Gd4Mo4O11 [Pbam]
functional: PBEsol+U, on the structure from r2SCAN, of the electrons alone, at long wavelengths
n: 2.925
n_max − n_min: 0.995

monoclinic TaBiBa2O6
functional: r2SCAN, of the electrons alone, at long wavelengths
n: 2.266
n_max − n_min: 0.017

LiLa3Ti2O9 [P21/c]
functional: r2SCANh, of the electrons alone, at long wavelengths
n: 2.174
n_max − n_min: 0.026

S12A7 [P1]
functional: PBE0, of the electrons alone, at long wavelengths
n: 1.600
n_max − n_min: 0.009

GeSiO4 [I-4]
functional: r2SCAN, of the electrons alone, at long wavelengths
n: 1.540
n_max − n_min: 0.009

zircon-type lutetium(III) phosphate [I41/amd]
functional: HSEsol, of the electrons alone, at long wavelengths
n: 1.757
n_max − n_min: 0.089
measured: refractive index 1.675 (at 589 nm, in the basal plane)

InI2 [Pnna]
functional: HSEsol, of the electrons alone, at long wavelengths
n: 2.190
n_max − n_min: 0.106

TaBiCaO5 [P21]
functional: r2SCANh, of the electrons alone, at long wavelengths
n: 2.121
n_max − n_min: 0.113

CsSbS2 [P21/c]
functional: r2SCAN, of the electrons alone, at long wavelengths
n: 2.214
n_max − n_min: 0.402

InLa3Te6 [P21212]
functional: r2SCAN, of the electrons alone, at long wavelengths
n: 3.328
n_max − n_min: 0.229

InLuO3 [Ibca]
functional: r2SCANh, of the electrons alone, at long wavelengths
n: 1.962
n_max − n_min: 0.004

Ga2BiS4 [P4/nnc]
functional: HSEsol, of the electrons alone, at long wavelengths
n: 2.533
n_max − n_min: 0.025

alpha-sodium monouranate
functional: r2SCAN, of the electrons alone, at long wavelengths
n: 1.892
n_max − n_min: 0.471

TiMnLiO4 [P4322]
functional: HSE06, on the structure from r2SCAN, of the electrons alone, at long wavelengths
n: 2.083
n_max − n_min: 0.161

CoBiTeO6 [P-31c]
functional: r2SCAN, of the electrons alone, at long wavelengths
n: 2.405
n_max − n_min: 0.089

SrVO6P [P21/c]
functional: r2SCAN, of the electrons alone, at long wavelengths
n: 1.860
n_max − n_min: 0.107